DFT results

B2GP-PLYP-D3(BJ)//ωB97X-D3(BJ) gives gaseous CF3OO (name: trifluoromethylperoxyl radical) an adiabatic electron affinity (EA_a) of 2.44 eV.

ωB97M-V/SMD//B3LYP-D4 gives hydrolytic cleavage of the silicon–carbon bond in SiF3-CH2SiH3 (a molecular model for SiC or SiCO) by H3O⁺ in aqueous acid (3 further explicit waters, etchant at 1 mol/L, associative path) (remark: this method missed its lab check; the change with temperature is unreliable; probably too high, as the hydronium must stay beside the bond) a Gibbs free energy of activation ΔG‡ at 80 °C for the greatest climb from the reactants or any previously reached minimum of 194.1 kJ/mol, a log10 k (Eyring, per bond, k in s⁻¹, 80 °C, 1 M etchant) of -15.8, a Gibbs free energy of activation ΔG‡ at 160 °C for the greatest climb from the reactants or any previously reached minimum of 211.5 kJ/mol and a log10 k (Eyring, per bond, k in s⁻¹, 160 °C, 1 M etchant) of -12.5.

r2SCAN predicts that the (111)-oriented fcc Rh/fcc Ir bimetallic interface (the lowest in energy of 3 small samples, listed from the bottom up, strained by up to 0.6%, close-packed rows parallel, with about 25% of the atoms exchanged at random between the two interfacial planes) (remark: the mixing is imposed, and needn't be stable) has a net Bader charge per unit area of the lower Rh of 1.0 e/nm² and a Q_Bader/A of the upper Ir of -1.0 e/nm².

HSE06 on r2SCAN geometries predicts that an In atom (neighbours O at 2.12, 2.13, 2.17, 2.19, 2.20 and 2.36 Å; nearest metal In at 3.22 Å; 3.09 Å from the defect) at interstitial H (charge +1; as a hydroxyl; nearest metals In at 2.5 Å, In at 2.6 Å, In at 2.9 Å, In at 3.1 Å and In at 3.3 Å) in amorphous In2O3 (a-In2O3) (remark: such values missed their lab check, which had only other elements; a learned potential made the glass; the structure isn't a minimum in HSE06) has a ¹¹⁵In NQCC (C_Q) of 182 MHz and an asymmetry parameter of the nuclear quadrupole interaction of 0.31.

r2SCAN+rVV10 predicts that a freestanding Hf0.5Zr0.5O2 membrane with (-111) faces and 3 cation layers, derived from the monoclinic P21/c polymorph (Hf and Zr in alternate planes, with 4 H2O taken up on each face per 44 Å² cell) (remark: this method missed its lab check) has a surface energy (mean of both faces, relative to the crystal and free H2O at 0 K) of -0.4 J m-2 and a ΔE per adsorbed H2O with respect to the clean film (negative when adsorption is favored) of -1.252 eV.

r2SCAN-D4//PBE0-D3(BJ) predicts that the gas-phase reaction PdBr2 → PdBr + Br (remark: not checked against measurements; a ground state's spin is unsure) has a bond dissociation enthalpy (BDE) at 298 K of 213.9 kJ/mol.

HSE06 on r2SCAN geometries predicts that a Zn atom (with a share of the trapped electrons; neighbours O at 1.98, 2.01 and 2.09 Å; nearest metal Zn at 2.57 Å; 4.43 Å from the defect) at interstitial H (charge -1; as a hydroxyl; nearest metals Zn at 2.5 Å, Zn at 2.5 Å, Zn at 2.5 Å, Zn at 2.6 Å and Zn at 3.1 Å) in amorphous multicomponent oxide with In, Ga and Zn cations in a mole ratio of 1:1:4 (remark: such values missed their lab check; a learned potential made the glass; metals trap two of the electrons, and in HSE06 such forms are almost never as stable as charge +1) has a C_Q(⁶⁷Zn) of 17.5 MHz and an asymmetry parameter of the nuclear quadrupole interaction of 0.61.

r2SCAN gives an In atom (with a share of the trapped electrons; neighbours O at 2.10, 2.25, 2.33 and 2.40 Å; nearest metal In at 2.82 Å; 2.94 Å from the defect) at interstitial H (charge -1; as a hydroxyl; nearest metals In at 2.6 Å, In at 2.7 Å, In at 2.9 Å, In at 2.9 Å and Ga at 3.2 Å) in amorphous In-Ga-Zn oxide (In:Ga:Zn = 3:2:1) (remark: such values missed their lab check, which had only other elements; a learned potential made the glass; it may ionize in a larger cell; metals trap two of the electrons, and in HSE06 such forms are almost never as stable as charge +1) a ¹¹⁵In NQCC (C_Q) of -288 MHz and an asymmetry parameter of the nuclear quadrupole interaction of 0.54.

ωB97M-V//ωB97X-D3(BJ) gives F⁻ production by DEA to gas-phase GeHFCl with GeHCl as the neutral fragment (remark: not checked against measurements) a thermodynamic energy threshold E_thr at 0 K of 0.42 eV.

HSE06 gives interstitial H near the interface of SiO2 on Si(001) under 1.5% biaxial compression (0.5 Å into the amorphous SiO2 from interface 1, bonded to 1 Si at charge +1, bonded to 1 Si at charge -1) (remark: one site in one model; shallow levels aren't counted) a stable charge state throughout the Si band gap of 1 e.

harmonic transition-state theory on RPBE//rev-vdW-DF2 gives dissociation of adsorbed Br2 into 2 Br adatoms on the Si-terminated TaSi2(10-12) surface (remark: the saddle is mainly another motion than the bond's breaking; a reactant or product has no intact minimum) a log10 of the backward rate constant in site⁻¹ s⁻¹ at 300 °C and unit coverages of -9.8.

r2SCAN predicts that chlorine substituting for oxygen in amorphous InGaZnO4 (at an O site originally bonded to Zn at 1.96 Å, In at 2.03 Å, In at 2.08 Å, Fermi level at the conduction band minimum, against ½Cl2 and ½O2) (remark: a learned potential made the glass; not checked against measurements; one site in one model; the ion has left its site, so it's more like an interstitial near a neutral vacancy) has a defect formation energy E^f[X^q] for q = -1 of 1.62 eV.